Relaxed structures from a DFT study of Ir on Si's site at the perfect 60° dislocation in Si (Fd-3m)

They can include metastable forms and reference structures, such as a clean host or a free molecule. Learned potentials proposed many of the starting structures, and made any amorphous part.

The defect in the dipole's cell (IrSi575, charge -1), relaxed in r2SCAN:
576
Lattice="18.2425 -18.9558 -1.0481 21.6862 18.9558 0.6063 0 0 15.3992" pbc="T T T"
Si 17.634 -2.755 -0.056
Si 23.837 -0.386 -0.146
Si 25.973 0.471 -0.131
Si 19.807 -16.201 0.001
Si 15.475 -15.434 0.045
Si 22.096 -15.403 0.016
Si 15.484 -3.591 0.006
Si 22.115 -3.552 -0.023
Si 24.323 -2.726 0.003
Si 15.631 -13.081 0.118
Si 22.267 -13.034 0.065
Si 17.837 -12.25 0.077
Si 24.543 -12.271 0.109
Si 17.888 -9.89 0.098
Si 24.592 -9.875 0.109
Si 20.099 -9.083 0.078
Si 13.504 -6.825 0.135
Si 20.051 -6.719 0.051
Si 26.844 -6.646 0.13
Si 15.645 -5.944 0.081
Si 22.263 -5.919 0.054
Si 11.301 -3.172 0.137
Si 13.544 -9.142 0.16
Si 26.849 -9.074 0.171
Si 29.097 -5.755 0.195
Si 29.097 -3.301 0.156
Si 11.347 -9.871 0.322
Si 31.536 -2.632 0.347
Si 10.894 -0.924 0.328
Si 9.13 -6.135 0.469
Si 38.786 -0.424 0.509
Si 32.208 -0.321 0.453
Si 34.487 0.398 0.512
Si 6.914 -6.77 0.585
Si 9.146 -3.851 0.578
Si 4.989 -2.747 0.747
Si 34.945 2.734 0.698
Si 30.808 3.846 0.799
Si 33.034 6.781 0.848
Si 5.431 -0.411 0.961
Si 7.707 0.31 1.033
Si 1.137 0.41 0.968
Si 30.83 6.135 0.976
Si 8.395 2.619 1.129
Si 28.599 9.885 1.115
Si 29.013 1.051 1.227
Si 10.843 3.29 1.343
Si 10.843 5.743 1.298
Si 26.475 6.82 1.338
Si 13.09 9.059 1.32
Si 26.41 9.133 1.303
Si 24.307 13.06 1.345
Si 17.688 5.913 1.441
Si 24.331 5.937 1.4
Si 13.098 6.633 1.365
Si 19.901 6.708 1.441
Si 19.844 9.071 1.404
Si 15.347 9.86 1.378
Si 22.057 9.874 1.378
Si 22.099 12.233 1.392
Si 15.392 12.254 1.374
Si 17.666 13.02 1.412
Si 24.458 15.413 1.411
Si 15.636 2.729 1.506
Si 28.649 3.344 1.472
Si 17.847 3.548 1.533
Si 17.828 15.389 1.46
Si 20.115 16.187 1.47
Si 22.398 2.769 1.595
Si 24.572 3.597 1.588
Si 13.981 -0.452 1.677
Si 20.56 -0.401 1.748
Si 16.12 0.391 1.674
Si 27.21 -0.257 1.811
Si 22.738 0.419 1.774
Si 18.736 -15.4 1.939
Si 18.765 -3.561 1.885
Si 14.382 -2.802 1.925
Si 20.95 -2.751 1.88
Si 16.493 -16.235 1.963
Si 18.921 -13.039 1.993
Si 21.161 -12.237 1.991
Si 21.218 -9.868 2.003
Si 16.794 -9.095 2.028
Si 23.457 -9.077 2.023
Si 16.74 -6.74 2.007
Si 23.424 -6.694 1.99
Si 18.925 -5.923 1.967
Si 25.659 -5.872 2.03
Si 12.37 -3.898 2.041
Si 25.557 -3.482 1.957
Si 27.797 -2.581 2.015
Si 14.57 -12.258 2.051
Si 14.61 -9.921 2.083
Si 27.974 -9.922 2.115
Si 30.228 -6.62 2.143
Si 12.442 -6.178 2.113
Si 32.518 -5.88 2.246
Si 10.245 -9.143 2.282
Si 32.634 -3.493 2.281
Si 34.98 -2.758 2.344
Si 31.147 0.725 2.262
Si 10.238 -6.848 2.353
Si 35.48 -0.424 2.437
Si 5.866 -5.964 2.54
Si 8.125 -2.95 2.54
Si 37.753 0.382 2.451
Si 5.938 -3.637 2.639
Si 33.957 3.627 2.633
Si 31.768 2.943 2.666
Si 34.051 5.954 2.749
Si 10.846 -0.895 2.774
Si 2.185 -0.401 2.892
Si 4.474 0.404 2.93
Si 29.713 6.878 2.922
Si 8.567 -0.669 2.954
Si 4.945 2.742 2.988
Si 29.71 9.167 3.004
Si 7.294 3.464 3.057
Si 7.417 5.855 3.091
Si 27.64 5.864 3.13
Si 9.708 6.598 3.199
Si 11.964 9.902 3.226
Si 25.323 9.919 3.224
Si 12.154 2.625 3.325
Si 14.292 5.877 3.312
Si 23.214 6.717 3.322
Si 16.487 9.07 3.313
Si 23.148 9.072 3.295
Si 18.727 9.857 3.328
Si 18.775 12.226 3.334
Si 25.35 12.248 3.256
Si 21.017 13.026 3.327
Si 14.404 3.494 3.392
Si 21.026 5.914 3.371
Si 16.529 6.69 3.352
Si 21.189 15.387 3.383
Si 23.433 16.216 3.365
Si 12.691 0.306 3.504
Si 19.017 2.75 3.478
Si 25.862 2.912 3.501
Si 21.205 3.556 3.471
Si 17.231 -0.421 3.64
Si 19.396 0.402 3.641
Si 23.963 -0.367 3.715
Si 26.125 0.549 3.736
Ir 28.052 3.667 3.66
Si 22.123 -3.544 3.824
Si 17.638 -2.766 3.8
Si 19.807 -16.198 3.85
Si 15.425 -15.433 3.896
Si 22.093 -15.396 3.864
Si 22.266 -13.03 3.914
Si 17.829 -12.254 3.925
Si 17.884 -9.892 3.947
Si 20.097 -9.084 3.926
Si 20.052 -6.717 3.896
Si 15.637 -5.959 3.937
Si 22.266 -5.915 3.9
Si 15.491 -3.602 3.85
Si 11.221 -2.998 3.852
Si 24.339 -2.724 3.853
Si 15.616 -13.079 3.958
Si 24.541 -12.267 3.956
Si 24.591 -9.875 3.956
Si 13.529 -9.189 4.039
Si 26.848 -9.076 4.019
Si 13.508 -6.876 4.04
Si 26.838 -6.651 3.977
Si 29.088 -5.761 4.039
Si 29.076 -3.31 3.993
Si 11.321 -9.914 4.173
Si 31.497 -2.637 4.187
Si 32.025 -0.295 4.204
Si 9.135 -6.099 4.307
Si 34.372 0.417 4.323
Si 6.921 -6.764 4.433
Si 9.136 -3.8 4.403
Si 38.796 -0.431 4.358
Si 30.455 3.801 4.428
Si 34.868 2.748 4.548
Si 5.015 -2.749 4.613
Si 32.982 6.73 4.705
Si 1.125 0.416 4.809
Si 30.767 6.07 4.804
Si 5.532 -0.424 4.852
Si 7.877 0.289 4.971
Si 8.431 2.625 4.99
Si 26.482 6.749 5.032
Si 28.602 9.883 4.959
Si 26.421 9.086 5.095
Si 10.859 3.298 5.202
Si 10.849 5.748 5.152
Si 24.326 5.918 5.238
Si 13.102 6.636 5.216
Si 13.091 9.061 5.171
Si 15.348 9.86 5.229
Si 22.058 9.871 5.225
Si 22.102 12.233 5.243
Si 15.392 12.253 5.225
Si 24.313 13.057 5.202
Si 24.507 3.563 5.322
Si 17.685 5.907 5.291
Si 19.9 6.702 5.289
Si 19.844 9.068 5.254
Si 17.667 13.015 5.261
Si 17.831 15.382 5.307
Si 24.474 15.413 5.275
Si 20.114 16.183 5.317
Si 15.623 2.725 5.351
Si 22.347 2.75 5.401
Si 17.842 3.539 5.378
Si 13.848 -0.503 5.499
Si 16.016 0.376 5.506
Si 20.563 -0.413 5.576
Si 22.729 0.405 5.575
Si 18.765 -3.573 5.737
Si 20.948 -2.762 5.728
Si 27.229 -0.34 5.734
Si 28.621 2.697 5.659
Si 16.48 -16.232 5.795
Si 18.729 -15.404 5.783
Si 18.915 -13.044 5.841
Si 21.157 -12.243 5.841
Si 23.413 -6.709 5.84
Si 18.927 -5.932 5.817
Si 12.292 -3.74 5.805
Si 25.535 -3.518 5.81
Si 14.379 -2.813 5.762
Si 14.567 -12.283 5.903
Si 14.614 -9.956 5.94
Si 21.211 -9.875 5.852
Si 16.789 -9.101 5.878
Si 23.451 -9.088 5.873
Si 16.743 -6.745 5.857
Si 12.383 -6.067 5.929
Si 25.647 -5.898 5.883
Si 27.778 -2.654 5.879
Si 27.975 -9.917 5.964
Si 30.227 -6.611 5.992
Si 10.231 -9.154 6.126
Si 32.517 -5.868 6.09
Si 32.634 -3.474 6.119
Si 10.217 -6.85 6.192
Si 34.982 -2.753 6.183
Si 35.447 -0.414 6.237
Si 31.363 0.65 6.231
Si 37.736 0.384 6.276
Si 5.884 -5.961 6.394
Si 8.187 -2.951 6.412
Si 31.516 2.991 6.433
Si 33.787 3.64 6.445
Si 5.983 -3.631 6.503
Si 29.115 0.68 6.649
Si 34.039 5.95 6.599
Si 2.163 -0.396 6.72
Si 4.434 0.416 6.739
Si 4.945 2.748 6.828
Si 29.702 6.824 6.779
Si 8.77 -0.727 6.911
Si 7.295 3.479 6.896
Si 7.417 5.866 6.936
Si 29.695 9.129 6.85
Si 27.502 6.137 7.019
Si 9.709 6.605 7.048
Si 23.156 9.073 7.139
Si 11.964 9.908 7.076
Si 25.349 9.873 7.052
Si 25.372 12.22 7.095
Si 12.158 2.594 7.183
Si 14.401 3.483 7.245
Si 14.289 5.869 7.163
Si 21.034 5.909 7.216
Si 16.525 6.685 7.201
Si 23.222 6.72 7.161
Si 16.485 9.066 7.162
Si 18.724 9.855 7.176
Si 18.772 12.223 7.184
Si 21.012 13.022 7.175
Si 21.18 15.383 7.23
Si 23.418 16.221 7.205
Si 19.016 2.748 7.324
Si 25.531 2.768 7.299
Si 21.206 3.549 7.312
Si 27.541 3.866 7.31
Si 12.756 0.279 7.427
Si 17.227 -0.419 7.454
Si 19.404 0.399 7.469
Si 17.629 -2.763 7.641
Si 23.819 -0.413 7.553
Si 25.958 0.424 7.571
Si 19.808 -16.202 7.694
Si 15.393 -15.431 7.713
Si 22.097 -15.403 7.712
Si 20.044 -6.727 7.749
Si 15.479 -3.599 7.704
Si 22.104 -3.567 7.676
Si 24.311 -2.75 7.703
Si 15.613 -13.085 7.811
Si 22.268 -13.035 7.763
Si 17.825 -12.257 7.773
Si 24.544 -12.272 7.808
Si 17.879 -9.896 7.795
Si 24.591 -9.877 7.808
Si 20.092 -9.091 7.776
Si 13.495 -6.836 7.835
Si 26.841 -6.651 7.829
Si 15.638 -5.953 7.78
Si 22.256 -5.932 7.752
Si 11.299 -3.178 7.837
Si 13.529 -9.156 7.861
Si 26.849 -9.077 7.871
Si 29.094 -5.758 7.897
Si 29.089 -3.304 7.855
Si 11.329 -9.888 8.025
Si 31.533 -2.624 8.045
Si 10.894 -0.93 8.027
Si 9.127 -6.145 8.169
Si 38.784 -0.426 8.201
Si 32.238 -0.314 8.152
Si 34.497 0.404 8.21
Si 6.913 -6.791 8.288
Si 9.144 -3.859 8.278
Si 34.821 2.757 8.339
Si 4.99 -2.748 8.444
Si 30.742 3.823 8.547
Si 33.002 6.76 8.556
Si 5.432 -0.412 8.659
Si 7.708 0.31 8.732
Si 1.136 0.41 8.663
Si 30.787 6.111 8.676
Si 8.399 2.619 8.829
Si 28.597 9.858 8.816
Si 29.046 0.865 9.028
Si 10.846 3.29 9.043
Si 10.844 5.744 8.998
Si 26.448 6.801 9.005
Si 13.09 9.061 9.019
Si 26.4 9.121 8.992
Si 24.309 13.054 9.028
Si 17.688 5.911 9.137
Si 24.302 5.929 9.097
Si 13.099 6.634 9.064
Si 19.902 6.705 9.132
Si 19.846 9.069 9.099
Si 15.347 9.862 9.076
Si 22.059 9.871 9.069
Si 22.101 12.231 9.087
Si 15.39 12.258 9.072
Si 17.665 13.02 9.109
Si 24.459 15.409 9.103
Si 15.634 2.726 9.203
Si 28.636 3.126 9.172
Si 17.845 3.545 9.226
Si 24.455 3.576 9.218
Si 17.828 15.39 9.155
Si 20.115 16.186 9.166
Si 22.307 2.744 9.272
Si 13.98 -0.457 9.376
Si 20.54 -0.415 9.446
Si 16.119 0.388 9.371
Si 27.152 -0.316 9.543
Si 22.715 0.402 9.466
Si 16.467 -16.232 9.619
Si 18.72 -15.401 9.616
Si 18.757 -3.569 9.584
Si 14.378 -2.808 9.624
Si 20.941 -2.763 9.579
Si 18.917 -13.042 9.686
Si 14.565 -12.263 9.749
Si 21.158 -12.242 9.687
Si 21.213 -9.874 9.7
Si 16.79 -9.1 9.727
Si 23.452 -9.085 9.722
Si 16.736 -6.746 9.706
Si 23.415 -6.706 9.689
Si 18.92 -5.93 9.666
Si 25.65 -5.892 9.732
Si 12.365 -3.906 9.741
Si 25.538 -3.51 9.66
Si 27.777 -2.624 9.726
Si 14.606 -9.926 9.781
Si 27.975 -9.922 9.815
Si 30.229 -6.619 9.844
Si 12.434 -6.189 9.813
Si 32.519 -5.876 9.944
Si 10.233 -9.164 9.989
Si 32.635 -3.486 9.978
Si 34.984 -2.755 10.039
Si 31.204 0.693 10.006
Si 10.229 -6.863 10.055
Si 35.493 -0.422 10.133
Si 37.759 0.38 10.145
Si 5.866 -5.966 10.236
Si 8.126 -2.951 10.238
Si 5.939 -3.638 10.337
Si 33.938 3.616 10.343
Si 31.739 2.942 10.412
Si 10.847 -0.895 10.472
Si 34.044 5.945 10.451
Si 2.184 -0.402 10.586
Si 4.472 0.406 10.626
Si 8.568 -0.669 10.652
Si 4.945 2.743 10.684
Si 29.712 6.825 10.656
Si 29.694 9.129 10.716
Si 7.295 3.465 10.755
Si 7.418 5.856 10.79
Si 27.546 6.049 10.927
Si 9.709 6.598 10.899
Si 11.964 9.902 10.927
Si 25.312 9.933 10.91
Si 25.346 12.259 10.945
Si 12.158 2.626 11.026
Si 14.294 5.877 11.011
Si 23.2 6.723 11.023
Si 16.489 9.07 11.011
Si 23.142 9.079 10.992
Si 18.729 9.856 11.025
Si 18.776 12.226 11.031
Si 21.018 13.025 11.023
Si 14.409 3.494 11.094
Si 21.015 5.916 11.07
Si 16.531 6.69 11.05
Si 21.189 15.387 11.08
Si 23.434 16.213 11.058
Si 12.693 0.306 11.203
Si 19.001 2.749 11.181
Si 25.555 2.796 11.166
Si 21.183 3.558 11.177
Si 27.636 3.729 11.161
Si 17.227 -0.422 11.34
Si 19.39 0.401 11.342
Si 23.915 -0.391 11.423
Si 19.796 -16.198 11.534
Si 22.11 -3.555 11.526
Si 17.638 -2.766 11.5
Si 26.076 0.487 11.457
Si 15.461 -15.433 11.577
Si 22.086 -15.396 11.555
Si 22.264 -13.031 11.611
Si 17.835 -12.253 11.621
Si 17.886 -9.891 11.645
Si 20.098 -9.086 11.624
Si 20.049 -6.72 11.596
Si 15.641 -5.955 11.636
Si 22.262 -5.923 11.601
Si 15.491 -3.6 11.55
Si 11.223 -2.996 11.55
Si 24.324 -2.739 11.556
Si 15.626 -13.077 11.652
Si 24.54 -12.269 11.655
Si 24.59 -9.876 11.656
Si 13.542 -9.181 11.74
Si 26.847 -9.077 11.72
Si 13.512 -6.87 11.74
Si 26.838 -6.652 11.679
Si 29.09 -5.763 11.743
Si 29.078 -3.313 11.702
Si 11.336 -9.903 11.881
Si 31.506 -2.642 11.893
Si 32.067 -0.309 11.944
Si 9.137 -6.094 12.007
Si 34.405 0.408 12.033
Si 6.924 -6.755 12.131
Si 9.137 -3.796 12.102
Si 38.798 -0.429 12.057
Si 34.924 2.735 12.229
Si 5.013 -2.746 12.309
Si 30.795 3.788 12.424
Si 33.012 6.744 12.415
Si 5.53 -0.421 12.549
Si 1.127 0.413 12.506
Si 30.799 6.086 12.542
Si 7.876 0.29 12.669
Si 8.43 2.626 12.689
Si 28.602 9.893 12.667
Si 26.425 6.87 12.809
Si 26.394 9.177 12.816
Si 10.86 3.298 12.901
Si 10.85 5.748 12.852
Si 24.303 5.945 12.948
Si 13.103 6.635 12.916
Si 13.092 9.061 12.87
Si 15.349 9.86 12.927
Si 22.056 9.875 12.927
Si 22.1 12.236 12.942
Si 15.394 12.254 12.923
Si 24.311 13.061 12.9
Si 17.684 5.909 12.993
Si 19.899 6.704 12.994
Si 19.844 9.07 12.955
Si 17.669 13.017 12.959
Si 17.832 15.384 13.004
Si 24.472 15.416 12.971
Si 20.116 16.184 13.014
Si 15.628 2.728 13.057
Si 22.316 2.76 13.12
Si 28.726 3.024 13.094
Si 17.847 3.542 13.09
Si 24.463 3.591 13.081
Si 13.85 -0.498 13.199
Si 16.017 0.379 13.208
Si 20.555 -0.41 13.28
Si 22.715 0.415 13.289
Si 18.766 -3.568 13.438
Si 20.948 -2.758 13.43
Si 27.253 -0.297 13.443
Si 16.5 -16.233 13.491
Si 18.742 -15.404 13.479
Si 18.918 -13.042 13.54
Si 21.159 -12.241 13.54
Si 23.418 -6.702 13.541
Si 18.932 -5.927 13.518
Si 12.295 -3.732 13.505
Si 25.546 -3.499 13.512
Si 14.383 -2.807 13.462
Si 14.597 -12.272 13.603
Si 14.631 -9.946 13.641
Si 21.214 -9.872 13.552
Si 16.801 -9.093 13.578
Si 23.454 -9.083 13.573
Si 16.749 -6.738 13.557
Si 12.389 -6.058 13.629
Si 25.653 -5.885 13.584
Si 27.793 -2.623 13.582
Si 27.975 -9.918 13.665
Si 30.23 -6.615 13.693
Si 10.243 -9.137 13.828
Si 32.52 -5.874 13.791
Si 32.639 -3.484 13.824
Si 10.224 -6.836 13.893
Si 34.985 -2.757 13.884
Si 31.354 0.668 13.941
Si 35.46 -0.42 13.951
Si 37.747 0.384 13.981
Si 5.882 -5.949 14.091
Si 8.188 -2.946 14.111
Si 5.982 -3.621 14.2
Si 29.08 0.935 14.176
Si 34.015 3.629 14.198
Si 31.835 2.949 14.27
Si 34.08 5.955 14.304
Si 2.162 -0.395 14.421
Si 4.432 0.416 14.439
Si 4.936 2.748 14.525
Si 29.713 6.854 14.497
Si 8.77 -0.722 14.61
Si 7.29 3.479 14.595
Si 7.415 5.865 14.635
Si 29.706 9.154 14.557
Si 27.499 6.207 14.736
Si 9.707 6.603 14.747
Si 23.151 9.083 14.846
Si 11.965 9.905 14.776
Si 25.335 9.91 14.783
Si 25.365 12.247 14.806
Si 12.158 2.596 14.884
Si 14.401 3.485 14.947
Si 27.605 3.936 14.901
Si 14.29 5.87 14.864
Si 21.032 5.916 14.925
Si 16.525 6.687 14.903
Si 23.216 6.73 14.883
Si 16.485 9.067 14.862
Si 18.724 9.857 14.878
Si 18.772 12.225 14.884
Si 21.012 13.025 14.877
Si 21.18 15.386 14.931
Si 23.418 16.221 14.907
Si 19.032 2.755 15.04
Si 25.594 2.827 15.015
Si 12.757 0.282 15.128
Si 21.226 3.558 15.05
Si 17.23 -0.412 15.158
Si 19.407 0.405 15.177
